LAK on r2SCAN geometries predicts that an O atom (bonded to 1 In and 2 Ga at 1.83 to 2.35 Å) in amorphous indium gallium zinc oxide with an atomic ratio of In:Ga:Zn = 1:3:2 (no defects, quench #4) (remark: such values missed their lab check; a learned potential made the glass) has a quadrupole coupling C_Q of ¹⁷O of 4.73 MHz.
r2SCAN+rVV10 predicts that ClF3 on the clean rutile TiO2(110) surface (non-dissociative adsorption, θ = 0.87 nm⁻²) (remark: at best metastable, as a reacted form is lower in r2SCAN+rVV10) has a shortest bond from adsorbate F to surface Ti of 2.06 Å and a largest change in Cl-F bond length on adsorption of 0.201 Å.
ωB97M-V/C-PCM//B3LYP-D4 predicts that the aqueous oxidation of the Si-H bond of Si(OSiH3)3-H (a cluster model of silicon's native oxide) by H2O2 with NH3 (microsolvated by 3 additional waters, 1 M etchant with its components preassociated, oxidation via a stepwise route) (remark: this method missed its lab check) has a Gibbs energy barrier at 25 °C (largest rise from the reactants or any minimum reached first) of 92.7 kJ/mol and a log10 of the Eyring rate per bond in s⁻¹ (25 °C, 1 mol/L of preassociated etchant) of -3.4.
DFT-HSE06 predicts that Cu on In's site in bixbyite In2O3 (Ia-3) (charge 0, spin 1, on the In site with 6 O at a mean 2.18 Å, about S6 symmetry, nucleus: Cu with 6 O at 2.05 to 2.06 Å, part of the defect and with the most spin) (remark: transition-metal guests' couplings missed their lab check; the orbital term is left out, and may be large) has an axial ⁶³Cu hyperfine coupling b (A∥ = a + 2b) of -20.7 MHz.
DFT-PBEsol gives the band of the rock of CH3 bonded to N (mixed with the rock of CH3 bonded to C; the lower in wavenumber of 2 such; 5 modes per cell) at the reacting site after the step N-H* + Hf(NEtMe)4 → N-Hf(NEtMe)3* + HNEtMe on β-Si3N4(0001) with 6.0 NH2 and 6.0 NH per nm² (1.5 nm² cell) (remark: such values missed their lab check in r2SCAN+rVV10; the product may have lower forms) a harmonic wavenumber (intensity-weighted mean) of 1069 cm-1.
r2SCAN on r2SCAN+rVV10 geometries predicts that a surface Si atom (bonded to 4 O, and to N of the adsorbate; 1.5 Å below the adsorbate-free surface's top heavy atom) beside intact adsorbed aniline on dried amorphous SiO2 substrate with exposed, strained silicon sites and 1.4 × 10¹⁴ free OH groups per cm² (areal coverage of 0.69 per square nanometer) (remark: one small patch, and a learned potential made the glass; the surface is metastable, as it has a lower form) has a Bader charge of Si (ground state) of 3.21 e and a Bader charge of Si (with the core hole, counting its charge) of 3.27 e.
DFT-HSE06 predicts that Zr_{i} in Si (charge +2, spin 1, about C3v symmetry, nucleus: Zr with 10 Si at 2.52 to 2.85 Å, part of the defect and with the most spin) (remark: not checked against measurements) has a quadrupole coupling eQVzz/h of ⁹¹Zr of -11.9 MHz and a field-gradient asymmetry η of 0.00.
rev-vdW-DF2 predicts that the reaction cyclo[C(CHCH3)CHCHCHCH]* + O* → cyclo[C(CHCH2)CHCHCHCH]* + OH* on Ru(10-11) (remark: this method missed its lab check) has an activation barrier from the separately adsorbed reactants of 1.20 eV.
rev-vdW-DF2 predicts that the band of the O-H stretch of hydrogen-bonded OH bonded to two Al (one mode per cell) at the reacting site after the step O-MoF5* + H2O → O-MoF4(OH)* + HF (earlier: MoF6 binds at O-H and loses F as HF) on (0001)-oriented α-Al2O3 with a hydroxylated surface (15.3 bridging OH sites/nm²) (cell area 1.4 nm²) (remark: the product may have lower forms) has a mean length of the stretching bonds of 0.973 Å.
DFT-r2SCAN gives Cl at the Cu(111)/Al-terminated wurtzite AlN(0001) coincidence interface (on the most loosely packed Cu site, 0.72 nm²/solute, 13:9 matched surface cells, rotated 13.9°, AlN strained by -2.2%/-2.2%) (remark: not checked against measurements; an idealized interface, with no sites tried inside the AlN; the solute relaxes over 1 Å off that site) a segregation energy from a substitutional site in bulk Cu (negative if bound) of -1.35 eV.
CCSD(T)//ωB97X-D3(BJ) predicts that gaseous OF (name: oxygen monofluoride) has an adiabatic ionization energy of 12.69 eV and an adiabatic electron affinity of 2.24 eV.
DFT-HSE06 gives interstitial Au in C (Fd-3m) (remark: a lower state may be missing; not converged with the cell's size; a charge may not be stable; the guest may have taken a host atom's site; this method missed its lab check on levels) an emission width at 300 K (hole capture at charge 0) of 0.78 eV.
B2GP-PLYP-D3(BJ)//ωB97X-D3(BJ) predicts that the gas-phase dissociative electron attachment e⁻ + CoCp(C2H4) → CoCp⁻ + C2H4 (remark: not checked against measurements; spin-contaminated; a structure keeps a stray imaginary mode) has a thermochemical threshold energy at 0 K of 0.56 eV.
DFT-r2SCAN predicts that an O atom (neighbours Ga at 1.92 Å (which has 6 O), In at 2.05 Å (5 O), Zn at 2.10 Å (5 O), In at 2.34 Å (5 O); 3.54 Å from the defect) at an O vacancy (charge +1; the missing O was bonded to 3 In and 1 Ga; nearest metals In at 2.1 Å, In at 2.3 Å, Ga at 2.7 Å, In at 2.8 Å and In at 3.6 Å) in amorphous InGaZnO4 (cooled at 270 K/ps) (remark: not checked against measurements; a learned potential made the glass; it may ionize in a larger cell; this form is never the stable one in HSE06) has an isotropic ¹⁷O hyperfine coupling of -46.6 MHz, a principal ¹⁷O hyperfine value (smallest in size) of -38.7 MHz, a principal ¹⁷O hyperfine value (middle in size) of -38.9 MHz and a principal ¹⁷O hyperfine value (largest in size) of -62.1 MHz.
HSE06-D3(BJ)//r2SCAN+rVV10 predicts that the reaction Hf(hfac)* + Cl* + Hhfac(g) → Hf(hfac)2* + HCl(g) at a top Hf atom (originally bonded to 4 O and 3 Cl) on chlorinated monoclinic HfO2(-111), with 9.2 Cl per nm² (1.31 nm² cell) (remark: not checked against measurements; includes the strain of a crowded layer; may include a rearrangement of the surface) has a reaction energy of the ligand's uptake of -0.22 eV.
RPBE + harmonic transition-state theory on rescaled r2SCAN geometries and vibrations predicts that N_{i} migration in orthorhombic RhSi (Pnma) (along [010], the fastest diffusion direction) (remark: not checked against measurements) has a log10 of the diffusivity in m²/s (100 °C) of -17.4, a log10 of the diffusivity in m²/s (400 °C) of -12.5, a log10 of the diffusivity in m²/s (800 °C) of -10.2, an activation energy of diffusion (Arrhenius slope at 400 °C) of 0.81 eV and a log10 of the diffusion prefactor D0 in m²/s (400 °C) of -6.4.